First-principles data

With PBEsol, we obtain for TiNbSi4 (space group F222) an a-axis length of 4.783 angstrom, a unit-cell parameter b of 8.256 angstrom, a cell length c of 8.567 angstrom, a ρ of 4.970 g cm⁻³, an average nearest-neighbor distance of 2.533 angstrom and a minimum distance between any two atoms of 2.517 angstrom.

Calculations on orthorhombic CdZnSnO4 (cadmium zinc tin oxide) (space group #51) with PBEsol yield an a-axis length of 6.168 angstrom, a unit-cell parameter b of 3.268 angstrom and a cell length c of 8.950 angstrom.

With PBE, we obtain for Cd on the Cu site (site 2 of 2) in kesterite-type CZTS (1 in 8) an a-axis length of 5.538 angstrom, a cell length c of 11.03 angstrom, an average nearest-neighbor distance at the 4-coordinate dopant site of 2.538 angstrom and a change in cell volume per atom of 3.137 %.

Calculations on monoclinic SnGe2O6 (space group #5) with PBE (remark: doubtful) yield an a-axis length of 7.374 angstrom and a mean Ge–neighbor distance (4 nearest neighbors) of 1.777 angstrom.

Calculations on C on the N site in sinoite (disilicon dinitride oxide) (1 in 16) with PBE yield an a-axis length of 8.973 angstrom, a unit-cell parameter b of 5.571 angstrom, a cell length c of 4.925 angstrom, an average nearest-neighbor distance at the 3-coordinate dopant site of 1.817 angstrom and a change in cell volume per atom of 1.088 %.

Calculations on Zr on the Hf site in tetragonal Hf-Pd compound Hf2Pd (space group #139) (5.56% Zr) with r²SCAN yield an a-axis length of 3.272 angstrom, a cell length c of 10.76 angstrom, an average nearest-neighbor distance at the 14-coordinate dopant site of 3.142 angstrom and a change in cell volume per atom of 0.229 %.

Calculations on cubic antiperovskite Ba3NBi with r²SCAN yield an a-axis length of 5.543 angstrom, a ρ of 6.190 g cm⁻³, an average nearest-neighbor distance of 3.001 angstrom and a mean Bi–neighbor distance (12 nearest neighbors) of 3.920 angstrom.

Calculations on C on the As site (site 2 of 2) in monoclinic ordered NbAs0.75P0.25 (space group #5) (1 in 12) with r²SCAN yield an a-axis length of 4.808 angstrom, a unit-cell parameter b of 11.64 angstrom, a cell length c of 4.804 angstrom, an average nearest-neighbor distance at the 6-coordinate dopant site of 2.398 angstrom and a change in cell volume per atom of -2.117 %.

Calculations on P on the Si site (site 1 of 5) in monoclinic ordered Ge0.1Si0.9 (space group #8) (1 in 27) with PBEsol yield an a-axis length of 6.691 angstrom, a unit-cell parameter b of 19.16 angstrom, a cell length c of 3.860 angstrom, an average nearest-neighbor distance at the 4-coordinate dopant site of 2.335 angstrom and a change in cell volume per atom of -0.915 %.

With PBEsol, we obtain for Sb on the As site (site 1 of 5) in rhombohedral ordered Ga0.6Al0.4As (space group #160) (1 in 20) an a-axis length of 4.025 angstrom, a cell length c of 49.21 angstrom, an average nearest-neighbor distance at the 4-coordinate dopant site of 2.582 angstrom and a change in cell volume per atom of 1.231 %.

With PBEsol, we obtain for hexagonal CdZn2Se3 (cadmium zinc selenide) (space group #186) an a-axis length of 4.071 angstrom and a cell length c of 20.23 angstrom.

Calculations on N substituting for O (next to 2 Hf and 1 Ti) in HfTiO4 (space group I-4m2) (1 in 20) with PBE yield an a-axis length of 3.936 angstrom, a cell length c of 10.15 angstrom, an average nearest-neighbor distance at the 3-coordinate dopant site of 2.071 angstrom and a change in cell volume per atom of 0.728 %.

With PBE, we obtain for monoclinic ordered CdSe0.75Te0.25 (space group #8) an a-axis length of 16.49 angstrom, a unit-cell parameter b of 4.467 angstrom, a cell length c of 7.713 angstrom and a conventional unit cell angle β of 117.9 deg.

With PBE, we obtain for hexagonal tungsten mononitride (space group #186) an a-axis length of 2.916 angstrom, a cell length c of 6.454 angstrom, a ρ of 13.83 g cm⁻³, an average nearest-neighbor distance of 2.004 angstrom and a minimum distance between any two atoms of 2.004 angstrom. Experiment gives WN (phase not stated) a density of 15940 kg/m³.

With r²SCAN, we obtain for P on the Si site (site 2 of 7) in orthorhombic GeSi11 (space group #25) (1 in 22) an a-axis length of 3.851 angstrom, a unit-cell parameter b of 11.61 angstrom, a cell length c of 5.391 angstrom, an average nearest-neighbor distance at the 4-coordinate dopant site of 2.343 angstrom and a change in cell volume per atom of -1.087 %.

Calculations on orthorhombic Nb3N5 (niobium nitride) (space group #63) with PBE yield an a-axis length of 3.882 angstrom, a unit-cell parameter b of 10.30 angstrom, a cell length c of 10.32 angstrom, a ρ of 5.615 g cm⁻³, an average nearest-neighbor distance of 1.988 angstrom and a minimum distance between any two atoms of 1.935 angstrom.

With r²SCAN, we obtain for cubic Hf4Ni7Ge6 (hafnium nickel germanide) (space group #229) an a-axis length of 7.839 angstrom.

With PBE, we obtain for half-Heusler MgPtSb an a-axis length of 6.349 angstrom. In experiments on it, a = 6.263 Å (filled zincblende type).

With r²SCAN, we obtain for orthorhombic ordered AlTa0.25Nb0.75O4 (space group #71) an a-axis length of 6.380 angstrom, a unit-cell parameter b of 6.492 angstrom and a cell length c of 11.95 angstrom.

With PBE, we obtain for Ir on the Co site (site 2 of 2) in triclinic Co4NiSi10 (cobalt nickel silicide) (space group #2) (1 in 8) an a-axis length of 3.815 angstrom, a unit-cell parameter b of 6.611 angstrom, a cell length c of 8.573 angstrom, an average nearest-neighbor distance at the 8-coordinate dopant site of 2.446 angstrom and a change in cell volume per atom of 2.116 %.

With PBEsol, we obtain for PtGeO3 (space group Cc) an a-axis length of 4.376 angstrom, a unit-cell parameter b of 11.75 angstrom, a cell length c of 5.049 angstrom and a conventional unit cell angle β of 115.1 deg.

With r²SCAN, we obtain for rhombohedral Zr3C2 (zirconium carbide) (space group #167) an a-axis length of 5.748 angstrom, a cell length c of 16.23 angstrom, a ρ of 6.385 g cm⁻³, an average nearest-neighbor distance of 2.320 angstrom and a minimum distance between any two atoms of 2.320 angstrom.

With r²SCAN, we obtain for monoclinic ordered Mg0.5Zn0.5O (space group #8) an a-axis length of 21.36 angstrom, a unit-cell parameter b of 3.264 angstrom, a cell length c of 5.617 angstrom and a conventional unit cell angle β of 105.1 deg.

Calculations on cubic BaSnO3 (space group Pm-3m) with PBEsol yield an a-axis length of 4.125 angstrom. As measured, BaSnO3 (Pm-3m) has a = 4.11 Å (cubic).